Calculations on Nb₃Ga₂C (P4₁32, no. 213) with r²SCAN yield a permittivity at 633 nm (ε1) of 1.6 and a permittivity at 633 nm (ε2) of 27.

Calculations on La₄Bi₂SbSe (P2/m, no. 10) with r²SCAN+rVV10 yield a states at the Fermi level of 0.31 per eV per atom.

Calculations on ordered RuSn₀.₅Si₀.₅ (P4/mmm, no. 123) with r²SCAN yield an elastic constant (C11) of 416 GPa, an elastic constant (C12) of 98.1 GPa, an elastic constant (C13) of 164 GPa, an elastic constant (C33) of 308 GPa, an elastic constant (C44) of 50.4 GPa and an elastic constant (C66) of 38.4 GPa.

With r²SCAN+rVV10, we obtain for K₂TlS₂ (Cmc2₁, no. 36) a formation energy of -0.95 eV/atom.